Task: estimate the r2SCAN result for the (201) Nb6InSb surface (No. 200).
Answer: work function 4.12 eV

Task: estimate the r2SCAN+rVV10 result for Nd2Ni2In (P4/mbm).
Answer: width of the hyperbolic range of photon energy 0.00 eV, chroma C* 2, lightness L* 80.3, redness a* -2, yellowness b* 2 and least plasma energy over polarisations 3.32 eV

Q: What does r2SCAN give for HfTa2C3 (No. 71)?
A: The ratio of the second-greatest to the greatest of the three principal plasma energies is 0.95, the share of sunlight that a flat surface absorbs is 39 %, the transmittance of daylight through a film 10 nm thick is 57 %, the plasmonic quality −ε1/ε2 at 633 nm is 0.73, the reflectance at 633 nm is 55 % and the contrast of the reflectance between polarisations at 633 nm is 9 points.

Task: estimate the r2SCAN+rVV10 result for CsRh2As2 (No. 139).
Answer: plasma frequency along a 3.95 eV, plasma frequency along b 3.95 eV, plasma frequency along c 1.45 eV and highest plasma frequency of any direction 3.95 eV